First-principles data

- reaction cyclo[C(C(C)(CH2))CCC(CH2)CHCH]* → cyclo[C(CH2)CCCCHCH]* + CH2CC* on Ru(10-15): rev-vdW-DF2 (remark: this method missed its lab check) forward barrier E_a,fwd, referenced to the adsorbed reactant 1.45 eV
- elementary step CH3CHCHC* → CH2CHCHC* + H* at the Al/Rh-terminated (110) surface of RhAl: RPBE//rev-vdW-DF2 (remark: the barrier may be far too high, as the path may not begin at the reactant's lowest pose) forward barrier E_a,fwd, referenced to the adsorbed reactant 0.89 eV
- reaction Ta(HN(CH3)2)(N(CH3)2)4N* → Ta(N(CH3)2)4N* + HN(CH3)2* on N-terminated ε-TaN(10-11): rev-vdW-DF2 (remark: this method missed its lab check) forward barrier E_a,fwd, referenced to the adsorbed reactant 0.15 eV
- the reaction Co(CH3NC(CH3)NCH2)* → Co* + CH3NC(CH3)NCH2* on Co(0001): RPBE//rev-vdW-DF2 forward barrier E_a,fwd, referenced to the adsorbed reactant 0.88 eV
- the reaction SiCl2N(C(CH3)(NCH3))(CH3)* → Me-amd* + SiCl2* on Si-terminated NiSi2(111), Me-amd: N,N'-dimethylacetamidinate: optB88-vdW//rev-vdW-DF2 (remark: the same calculation in rev-vdW-DF2 missed its lab check) forward barrier E_a,fwd, referenced to the adsorbed reactant 0.81 eV
- dissociation of adsorbed SiIOCH3 into adsorbed CH3O and SiI on the Si-terminated NbSi2(10-12) surface: RPBE//rev-vdW-DF2 (remark: the surface itself rearranges; the barrier may be too low, as DFT didn't follow the whole path) forward barrier E_a,fwd, referenced to the adsorbed reactant 0.02 eV
- the reaction RhCp(CO)2* → Rh(cyclo[CCHCHCHCH])(CO)2* + H* on Rh(111) precovered with 12.7 H per nm², 1.57 nm² cell: RPBE//rev-vdW-DF2 forward barrier E_a,fwd, referenced to the adsorbed reactant 1.45 eV, E_a,app (from the gas-phase reactant) 0.74 eV, coverage-induced shift of the transition-state energy from its clean-surface value, both relative to the gas phase 0.98 eV
- the reaction W(N(CH3)2)2* → W(N(CH3)2)* + N(CH3)2* on W(110): rev-vdW-DF2 (remark: this method missed its lab check) forward barrier E_a,fwd, referenced to the adsorbed reactant 1.28 eV
- cyclo[CCCHCHCHCHCHCH](ad) → CHCHCHCHCCCHCH(ad) on IrSi(011) (Si-terminated, axes b < a < c): rev-vdW-DF2 (remark: this method missed its lab check) forward barrier E_a,fwd, referenced to the adsorbed reactant 1.37 eV
- CH3C(C)NC(ads) → CH3CC(ads) + CN(ads) on mixed-terminated (Al/Co) CoAl(110): r²SCAN+rVV10//rev-vdW-DF2 (remark: the same calculation in rev-vdW-DF2 missed its lab check; the energy of spin polarization is rev-vdW-DF2's; the program warned about an electronic state; the slab's lower magnetic state isn't used) forward barrier E_a,fwd, referenced to the adsorbed reactant 0.59 eV
- dissociation of adsorbed Mo(NH)(OH)Cl2 into adsorbed Mo(NH)(OH)Cl and Cl on Mo/N-terminated β-Mo2N(001): optB88-vdW//rev-vdW-DF2 (remark: the same calculation in rev-vdW-DF2 missed its lab check; the program warned about an electronic state) forward barrier E_a,fwd, referenced to the adsorbed reactant 0.67 eV
- surface decomposition of SiClF2* to SiF2* + Cl* on the Si termination of Mo3Si(110): rev-vdW-DF2 (remark: this method missed its lab check) forward barrier E_a,fwd, referenced to the adsorbed reactant 0.45 eV
- the reaction OC(O)CC(O)CFO* → OC(O)CC(O)CO* + F* on Cu(111): r²SCAN+rVV10//rev-vdW-DF2 (remark: the same calculation in rev-vdW-DF2 missed its lab check; a lower path, on which other bonds change too, may exist) forward barrier E_a,fwd, referenced to the adsorbed reactant 1.26 eV
- reaction SiCl2I2(a) → SiClI2(a) + Cl(a) on PtSi(011), Si termination, b < a < c axis convention: rev-vdW-DF2 (remark: this method missed its lab check; a pose with a barely broken bond is lower; further bonds break past the saddle) forward barrier E_a,fwd, referenced to the adsorbed reactant 0.29 eV
- Ti(CH3)Cl3* -> Ti(CH2)Cl3* + H* on γ-TiAl(110) with Al termination: RPBE//rev-vdW-DF2 forward barrier E_a,fwd, referenced to the adsorbed reactant 1.46 eV, E_a,app (from the gas-phase reactant) 0.33 eV
- the reaction C2H5* → CH3* + CH2* on Mo(111): RPBE//rev-vdW-DF2 forward barrier E_a,fwd, referenced to the adsorbed reactant 1.04 eV